[PBEsol] Al1 O4 V2 [Imma, orthorhombic], Ti_V center (6-fold site), substituted fraction x = 1/8: substitution energy E_sub = -1.41 eV
[PBEsol] Cd1 Se2 Sn1 [P4/mmm, tetragonal], Al_Cd center, substituted fraction x = 1/8: substitution energy E_sub = -0.04 eV
[LDA] Ge1 Si1 [P3m1, trigonal], Sb_Si center (site 3 of 6), substituted fraction x = 1/18: substitution energy E_sub = 0.93 eV
[PBE] Bi4 S3 Te3, P_S center (3-fold site) in a sheet, substituted fraction x = 1/6: substitution energy E_sub = 1.77 eV
[SCAN] Hf2ZrTiN4 [P2/m], Sn substituting for Ti, 1 in 4 (remark: doubtful: it includes the strain energy of another functional's geometry): substitution energy E_sub = 6.92 eV
[SevenNet-0 (machine-learned potential)] Al1 In1 [R-3m, rhombohedral], Si_In center, substituted fraction x = 1/16: substitution energy E_sub = 0.38 eV
[r2SCAN+D3(BJ)-ATM] vanadium aluminium carbide MAX phase, P_C center, substituted fraction x = 1/8 (remark: doubtful): substitution energy E_sub = 2.17 eV
[PBE] CaPd2Si2 [I4/mmm], Ge substituting for Si, 1 in 10 (remark: doubtful: it includes the strain energy of another functional's geometry): substitution energy E_sub = 0.27 eV
[LDA] HfSnS4 [P3m1], Zr substituting for Hf, 1 in 4 (remark: doubtful: it includes the strain energy of another functional's geometry): substitution energy E_sub = 0.00 eV
[SevenNet-l3i5 (machine-learned potential)] Cd1 Mn1 Te2 [Cmmm, orthorhombic], I_Te center (next to 4 Cd and 2 Mn), substituted fraction x = 1/16: substitution energy E_sub = -0.25 eV
[PBEsol] fluorite-type cobalt disilicide, Ga_Si center, substituted fraction x = 1/16: substitution energy E_sub = 0.83 eV
[PBE] Sc2InN3 [I4/mmm], C substituting for N (next to 4 In and 2 Sc), 1 in 15: substitution energy E_sub = 3.17 eV